Calculated properties

AgAu3GeSb3 (Pm-3m)
functional: DFT (PBEsol)
remark: doubtful: the cell and its end members may not have kept one structure
Au4GeSb3–Ag4GeSb3 mixing energy (Pm-3m endmembers as reference): 1.970 meV per atom

Ag2Au2GeSb3 (P4/mmm)
functional: r2SCAN meta-GGA
remark: doubtful: the cell and its end members may not have kept one structure
Au4GeSb3–Ag4GeSb3 mixing energy (Pm-3m endmembers as reference): 5.436 meV per atom